Simulation summary

formula & symmetry & theory & remark & compression modulus [GPa] \\
\hline
Li$_3$AgCl$_4$ & R3m & DFT-PBEsol & - & 27 \\
Ir$_3$Au & I4/mmm & MACE-MPA-0 (machine-learned potential) & - & 302 \\
BaLaBiZrO6 & R3 & SevenNet-0 (machine-learned potential) & - & 73 \\
Pd$_2$S$_3$ & R$\bar{3}$m & r²SCAN+rVV10 & - & 79 \\
RuRh4Ni5 & P3m1 & PET-OMat-S (machine-learned potential) & - & 221 \\
CoBi$_2$O$_6$ & P$\bar{3}$1m & DFT-PBEsol & doubtful & 130 \\
HgCd$_3$S$_3$Te & R3m & PET-MAD-S 1.6 (machine-learned potential) & - & 53 \\
Al7Bi3As2Sb2 & R3m & PET-MAD-S 1.6 (machine-learned potential) & - & 52 \\